At the rev-vdW-DF2 level, outward O diffusion at ScSi(010) (Sc-terminated) (b > a > c, O adlayer at 10.3 atoms nm⁻², 6 per cell, its weakest-bound atom from the most stable site 2.15–4.3 Å deep to the most stable site no deeper than 2.15 Å, other adatoms left on the surface) (remark: not checked against measurements; a whole plane shifted sideways, so it may depend on the slab's size; the saddle leads to a state with a displaced host atom) shows an overall barrier (without zero-point energy) of 0.90 eV, a zero-point correction to the barrier of 0 eV and a rate prefactor (300 °C) of 4.5e+12 s⁻¹. At the RPBE + transition-state theory with a kT/h prefactor level, an As dangling bond backed by two Ga and one As, near the Al$_2$O$_3$/As-terminated GaAs(001) interface (1.2 Å into the GaAs from interface 1, the upper As-terminated (001) face of GaAs against Al2O3, total charge 0, reaction: As• + H2O → As-OH + H) (remark: one path at one site in one model; the released atom ends up bonded, not free; not checked against measurements) shows a log10 of the zero-point-corrected forward rate per second (at 125 °C) of 5.0, a log10 of the zero-point-corrected forward rate per second (at 400 °C) of 8.5, a log10 of the zero-point-corrected reverse rate per second (at 125 °C) of 2.1 and a log10 of the zero-point-corrected reverse rate per second (at 400 °C) of 6.7. According to DFT (r2SCAN), Sb-doped CdTe (F-43m, 9.0×10²⁰ cm⁻³, 6.25% of Te sites substituted) (periodic doping, neutral charge state, lattice vectors held at pristine r2SCAN+rVV10 values, SOC off) (remark: not checked against measurements) has a Fermi level below the valence band edge (undoped host with as many holes in rigid bands) of 0.198 eV and a density of states at the Fermi level (undoped host with as many holes in rigid bands) of 7.1e+21 per eV per cm³. According to DFT (r2SCAN), pentatitanium trisilicide (#193) (Mn5Si3-type phase, stretched in the [10-10] direction under uniaxial stress conditions) (remark: past the first instability in r2SCAN) has a stiffness of the softest long-wavelength acoustic wave (at 20% tensile strain) of 32.4 GPa and a stiffness of the softest long-wavelength acoustic wave (at 22.5% tensile strain) of 21.7 GPa. According to r2SCAN on HSE06 geometries, iron at the silicon position in zinc-blende carborundum (3C polytype, charge 0, spin 2, about C3v symmetry, nucleus: C with 4 Si at 1.88 to 1.89 Å, 4.76 Å from the atom with the most spin, mean of 6 alike) (remark: may be spin-contaminated; in a test radical the isotropic part was over 25% off the all-electron value) has an isotropic ¹³C hyperfine coupling a of 3.32 MHz and an axial ¹³C hyperfine coupling b (A∥ = a + 2b) of 0.59 MHz. According to optB86b-vdW on r2SCAN geometries, Pt_i diffusion in Ta2AlC (tantalum aluminum carbide) (#194) (remark: not checked against measurements) has a migration barrier (within the (001) plane) of 0.58 eV, a upper bound on the migration barrier (in all three dimensions) of 10.81 eV and a solution energy at the highest saddle (against bulk Pt) of 0.47 eV. According to TASK on r2SCAN geometries, Mg-doped InAlP2 (P-4m2, 1.4×10²¹ cm⁻³, 12.5% of Al sites substituted) (ordered alloy supercell, periodic charge-neutral doping, pristine r2SCAN lattice constants, SOC not included) (remark: not checked against measurements) has a dopant scattering potential for holes (rms matrix element times cell volume, between states 0.78 Å⁻¹ apart and 0.21 eV from the band edge) of 40 eV Å³. At the r2SCAN+rVV10 level, the etch step (*N)2(*NH)Si(NH2) + HF(g) + HF(g) → (*N)(*NH)SiF(NH2) + *NH + HF(g) (HF breaking the Si-N back bond (to *N), with a second HF as the proton's relay) on β-Si3N4 (0001) slab with 6.0 surface NH2 and 6.0 surface NH per square nanometer (A = 1.50 nm² per surface cell) (remark: this method missed its lab check on barriers; a better way to the gas may need less; a higher saddle may lie on the way; the saddle covers only a later part of the step) shows an overall barrier (largest rise from any state to a later one, desorption included) of 2.18 eV. According to hybrid DFT (HSE06), a near-interface C dangling bond (3 × Si back bonds) with SH added, SiO2 on polar 4H-SiC faces (1.0 Å inside 4H-SiC from interface 2, SiO2/4H-SiC on the (000-1) C face) (remark: one site in one model; the site was built around H, so may be tight; a lower structure may be missing; its depth differs with its charge; not checked against measurements) has a binding energy (positive if bound) relative to a free SH radical (charge 0 before and after) of 0.96 eV, a binding energy (positive if bound) relative to a free SH radical (Fermi level at mid-gap of 4H-SiC) of 0.96 eV and a binding energy (positive if bound) relative to a free SH radical (Fermi level at the CBM of 4H-SiC) of -0.41 eV. According to DFT (r2SCAN), an In atom (bonded to 6 O at 2.11 to 2.25 Å) in In-Ga-O in the amorphous phase (In:Ga at. ratio 3:1) (sample 6, generated by quenching, no defect introduced) (remark: such values missed their lab check, which had only other elements; a learned potential made the glass) has a quadrupole coupling C_Q of ¹¹⁵In of 148 MHz and a field-gradient asymmetry η of 0.69. According to HSE06-D3(BJ)//r2SCAN+rVV10, the reaction Mn* + 2 Cl* + HBr(g) → Mn vacancy + MnClBr(g) + HCl(g) at a top Mn atom (originally bonded to 5 Cl) on MnCl2 (10-14) (A = 1.58 nm² per surface cell) (remark: r2SCAN+rVV10 missed its lab check on which materials etch) has an overall reaction energy per atom removed of 2.88 eV. At the rev-vdW-DF2//r2SCAN+rVV10 level, the reaction NH3(g) → NH2* + H* (dissociative adsorption; NH2 goes to the B atom and H to the N atom) at two bonded surface atoms (bare B and bare N) on unpassivated clean GaN(10-10) surface (lateral cell area of 1.32 nm²) (remark: r2SCAN+rVV10 missed its lab check on barriers; a higher saddle may lie on the way; the adsorbed state is at another site) shows an activation barrier (from the adsorbed state) of 1.66 eV.